DFT-r2SCAN run on orthorhombic MgBeO2(010) surface in Pna2_1, #33, O-terminated, with MgBe beneath finished: surface energy = 1.31 J/m2
DFT-HSE06 run on chalcopyrite magnesium germanium arsenide, Mg_Ge defect (remark: further charges may be stable) finished: emission width at 300 K (electron capture at charge -1) = 0.22 eV
r2SCAN with HSE06 band edges run on cubic Y3Cu3Sb4 in I-43d, #220, Y_Cu defect (remark: further charges may be stable) finished: transition level above valence band (+2/+1) = 0.48 eV, transition level below conduction band (+2/+1) = 0.15 eV
DFT-r2SCAN run on orthorhombic LaCuZn2(001) surface in Cmcm, #63, Zn-terminated, with LaCu beneath finished: work function = 3.97 eV
r2SCAN+rVV10 run on Li(XeF2)3(AsF6) in P21 finished: volume = 17.3 Å³/atom
DFT-r2SCAN run on monoclinic Cu2MgSiTeSe3(001) surface in Cm, #8, terminated by a half-occupied layer of Cu, with 2 Se beneath and, on the other side, terminated by a half-occupied layer of Cu, with TeSe beneath finished: mean surface energy = 0.31 J/m², mean tensile surface stress averaged over directions = 0.0 N/m
DFT-HSE06 run on monoclinic Cu2CdSiTeSe3 in Cm, #8, P_Si defect finished: transition level above valence band (+1/0) = 0.97 eV, transition level below conduction band (+1/0) = 0.40 eV, transition level above valence band (0/-1) = 1.32 eV, transition level below conduction band (0/-1) = 0.05 eV
DFT-r2SCAN run on orthorhombic Zr3Co(001) surface in Cmcm, #63, Zr-terminated, with ZrCo beneath finished: surface energy = 1.83 J/m2
r2SCAN+rVV10 run on Ba8Pd2As in P-1 finished: layer thickness between outermost nuclei = 3.64 Å, layer spacing in the crystal = 7.60 Å, shortest contact between layers = 4.75 Å
r2SCAN with HSE06 band edges run on tetragonal strontium trisulfide in P-42_1m, #113, N_S defect, 4e site, x = 0.18, y = 0.68, z = 0.47, in the growth limit that most favours the defect finished: formation energy with Fermi level at valence band top (charge +1) = 2.35 eV, formation energy with Fermi level at valence band top (charge 0) = 3.05 eV, formation energy with Fermi level at valence band top (charge -1) = 4.68 eV
DFT-HSE06 run on tetragonal ordered CdSe0.5S0.5 in P-4m2, #115, Li_Cd defect (remark: further charges may be stable) finished: transition level above valence band (+1/-1) = 0.22 eV, transition level below conduction band (+1/-1) = 1.54 eV
DFT-r2SCAN run on cubic rubidium(211) surface in Im-3m, #229, Rb-terminated, with Rb beneath finished: outer atoms move out from slab middle (Rb) = -0.15 Å
r2SCAN+U+rVV10 run on TiCl3 in C2/c finished: net moment = 0.00 μB/atom
DFT-r2SCAN run on alpha-calcium fluoride(110) surface, CaF2-terminated, with CaF2 beneath finished: filled surface states above valence top = 0.54 eV, tensile surface stress averaged over directions = 0.7 N/m
DFT-r2SCAN run on famatinite Cu3SbS4 in I-42m, dilute F solute on S's site finished: heat of solution at saturation = 1.00 eV, change of volume = -8.9 Å³ per solute atom
DFT-r2SCAN run on CaMg2Ag2Sn2 in R-3m, (0001) surface, ending in half a plane of Ca over Sn finished: work function = 2.07 eV